Computed values

Calculations on Ga4As3Sb in #215 with DFT-PBEsol yield a Vickers hardness (empirical model) of 5.692 GPa, a polycrystalline longitudinal elastic wave velocity v_l of 4.592 km/s, a transverse elastic wave velocity in the polycrystal of 2.647 km/s and a Θ_D (elastic) of 302.8 K.